{"formula": "GaP", "case": "Nb_{Ga} defect, charge +1, spin 1/2, about D2d symmetry", "xc": "HSE", "summed spin population Σρ(Ga) [electrons]": 0.12, "summed spin population Σρ(Nb) [electrons]": 0.83, "summed spin population Σρ(P) [electrons]": 0.05}
{"formula": "beta-Ga2O3", "sg": "C2/m", "case": "W on Ga's site, charge 0, spin 3/2, on the Ga site with 6 O at a mean 2.00 Å, about Cs symmetry", "xc": "PBEsol on HSE06 geometries", "summed spin population Σρ(Ga) [electrons]": 0.25, "summed spin population Σρ(O) [electrons]": 0.78, "summed spin population Σρ(W) [electrons]": 1.98}
{"formula": "GaN", "case": "Rh_{i} defect, charge +1, spin 1, about C3v symmetry", "xc": "DD-PBE0 on HSE06 geometries", "summed spin population Σρ(Ga) [electrons]": 0.09, "summed spin population Σρ(N) [electrons]": 0.54, "summed spin population Σρ(Rh) [electrons]": 1.38}